When HfMoCN (R3m, No. 160) is calculated with PBE, the density of states N(E) averaged over approximately EF ± 0.2 eV is 0.393 states/eV per atom and the mean Fermi speed is 5.120 10⁵ m/s.

We ran optB88-vdW on Zr3BC2 (I4/mmm, No. 139) (pressure: 16 GPa) and found that its density of states N(E) averaged over approximately EF ± 0.2 eV is 0.269 states/eV per atom.

Measurements on Pd (Fm-3m) find a shear modulus of 46 GPa, a Young's modulus of 124 GPa (298 K), a C11 of 226 GPa (fcc, single crystal, 298 K) and a C12 of 176.1 GPa (fcc, 0 K). We ran PBE on face-centered cubic Pd and found that its density of states N(E) averaged over approximately EF ± 0.2 eV is 2.264 states/eV per atom, its mean Fermi speed is 2.770 10⁵ m/s, its G_VRH is 46.51 GPa, its VRH-averaged elastic modulus E is 127.8 GPa, its C11 is 202.6 GPa and its C12 is 151.6 GPa.

We ran PBE on Na3As-type Rb3As (P63/mmc, No. 194) (-1% biaxial strain parallel to (0001)) (remark: doubtful) and found that its density of states N(E) averaged over approximately EF ± 0.2 eV is 0.092 states/eV per atom.

We ran r²SCAN on V3BiSb (R-3m, No. 166) (+1% biaxial strain parallel to (0001)) and found that its density of states N(E) averaged over approximately EF ± 0.2 eV is 1.019 states/eV per atom, its total energy per atom referenced to zero strain is 2.491 meV atom⁻¹ and its average of the two in-plane principal stresses (tension taken as positive) is 2.036 GPa.

When AuIn2Sb2 (P-3m1, No. 164) (pressure: 1 GPa) is calculated with PBE (remark: doubtful: the cells may differ in a second way, such as a distortion that only some of them made, so their differences needn't come from the stated change), the density of states N(E) averaged over approximately EF ± 0.2 eV is 0.542 states/eV per atom.

When TiTaSi2 (Immm, No. 71) (+2% biaxial strain parallel to (010)) is calculated with PBE, the density of states N(E) averaged over approximately EF ± 0.2 eV is 0.540 states/eV per atom, the mean Fermi speed is 5.265 10⁵ m/s, the total energy per atom referenced to zero strain is 12.67 meV atom⁻¹ and the average of the two in-plane principal stresses (tension taken as positive) is 6.247 GPa.

When Si4Ge3C (P-43m) (+3% uniaxial strain along [111]) is calculated with LDA, the density of states N(E) averaged over approximately EF ± 0.2 eV is 0.074 states/eV per atom.

When simple cubic Sb (pressure: 2 GPa) is calculated with PBE (remark: doubtful), the density of states N(E) averaged over approximately EF ± 0.2 eV is 0.472 states/eV per atom.

We ran PBE on β′-CuZn and found that its density of states N(E) averaged over approximately EF ± 0.2 eV is 0.253 states/eV per atom.

When PdNiSi2 (P21, No. 4) (uniaxially strained by -2.25% along [001]) is calculated with LDA, the density of states N(E) averaged over approximately EF ± 0.2 eV is 0.320 states/eV per atom.

We ran optB86b-vdW on TaZrTe4 (P2/m) (on the lattice of TaPtTe4) and found that its density of states N(E) averaged over approximately EF ± 0.2 eV is 0.599 states/eV per atom.

We ran LDA on In3AlP4 (I-43m, No. 217) and found that its density of states N(E) averaged over approximately EF ± 0.2 eV is 0.363 states/eV per atom.

When CeLaRu4 (F-43m, No. 216) (pressure: 8 GPa) is calculated with PBEsol (remark: doubtful), the density of states N(E) averaged over approximately EF ± 0.2 eV is 0.913 states/eV per atom.

When Co2PdGe (Fm-3m, No. 225) is calculated with PBE, the density of states N(E) averaged over approximately EF ± 0.2 eV is 1.062 states/eV per atom, the mean Fermi speed is 2.770 10⁵ m/s, the spin polarisation in the vicinity of the Fermi level is -57.63 % and the highest spin magnetic moment among all atomic sites is 1.357 μB.

We ran PBEsol on Ti2SiGe (Pmmm, No. 47) and found that its density of states N(E) averaged over approximately EF ± 0.2 eV is 0.581 states/eV per atom and its mean Fermi speed is 3.837 10⁵ m/s.

We ran PBE on Ir2Sb (Fm-3m, No. 225) and found that its density of states N(E) averaged over approximately EF ± 0.2 eV is 0.348 states/eV per atom, its mean Fermi speed is 9.345 10⁵ m/s, its G_VRH is 56.72 GPa, its VRH-averaged elastic modulus E is 155.8 GPa, its C11 is 295.2 GPa and its C12 is 160.4 GPa.

We ran PBEsol on NbW6 (Fmmm, No. 69) (uniaxially strained by -2% along [100]) (remark: doubtful: the k-mesh, or the interpolation on it, may be too coarse) and found that its density of states N(E) averaged over approximately EF ± 0.2 eV is 0.410 states/eV per atom.

We ran PBE on GeSi5C2 (R3m, No. 160) and found that its density of states N(E) averaged over approximately EF ± 0.2 eV is 0.247 states/eV per atom.

We ran LDA on Hf3AuZn2 (P-3m1, No. 164) (uniaxially strained by +3% along [0001]) and found that its density of states N(E) averaged over approximately EF ± 0.2 eV is 0.897 states/eV per atom.

We ran PBE+D3(BJ) on AgRu3 (Pm-3m, No. 221) (using the Ru3Rh cell parameters) and found that its density of states N(E) averaged over approximately EF ± 0.2 eV is 1.353 states/eV per atom, its mean Fermi speed is 3.711 10⁵ m/s, its spin polarisation in the vicinity of the Fermi level is 20.02 % and its highest spin magnetic moment among all atomic sites is 0.455 μB.

When Nb2C (P-3m1, No. 164) (uniaxially strained by +1.5% along [11-20]) is calculated with LDA (VWN), the density of states N(E) averaged over approximately EF ± 0.2 eV is 0.452 states/eV per atom.

We ran rev-vdW-DF2 on W2S3Se (P3m1, No. 156) (remark: doubtful) and found that its density of states N(E) averaged over approximately EF ± 0.2 eV is 0.340 states/eV per atom.

We ran PBE on PdPtGeSi (Pm, No. 6) and found that its density of states N(E) averaged over approximately EF ± 0.2 eV is 0.241 states/eV per atom.

We ran PBE+SOC on Nb2AsP (Imm2) (+2% biaxial strain in the (100) plane) and found that its density of states N(E) averaged over approximately EF ± 0.2 eV is 0.188 states/eV per atom.

We ran LAK on α-WSi2 (-3.6% biaxial strain parallel to (001)) and found that its density of states N(E) averaged over approximately EF ± 0.2 eV is 0.073 states/eV per atom, its total energy per atom referenced to zero strain is 63.90 meV atom⁻¹ and its average of the two in-plane principal stresses (tension taken as positive) is -22.38 GPa.

When PtNiSi (F-43m) is calculated with PBE, the density of states N(E) averaged over approximately EF ± 0.2 eV is 0.512 states/eV per atom and the mean Fermi speed is 5.624 10⁵ m/s.

We ran r²SCAN on Sr2Pt2Cd (Immm, No. 71) ([100]–[010] shear strain: +6.75%) and found that its density of states N(E) averaged over approximately EF ± 0.2 eV is 0.422 states/eV per atom, its total energy per atom referenced to zero strain is 13.22 meV atom⁻¹ and its shear stress component is 2.522 GPa.

We ran SCAN on RuSi (P63/mmc, No. 194) (starting from the NiAs-type structure) and found that its density of states N(E) averaged over approximately EF ± 0.2 eV is 0.456 states/eV per atom and its energy per atom referenced to the P213 structure is 271.4 meV atom⁻¹.

When BiGaPAs (Pmm2) (on the lattice of LuGaPAs) is calculated with PBEsol, the density of states N(E) averaged over approximately EF ± 0.2 eV is 0.301 states/eV per atom and the mean Fermi speed is 5.304 10⁵ m/s.

When Ir4GeSi3 (R3) is calculated with SCAN (remark: doubtful), the density of states N(E) averaged over approximately EF ± 0.2 eV is 0.089 states/eV per atom.

When IrAgCu2 (P2/m, No. 10) is calculated with r²SCAN, the density of states N(E) averaged over approximately EF ± 0.2 eV is 0.728 states/eV per atom and the mean Fermi speed is 3.880 10⁵ m/s.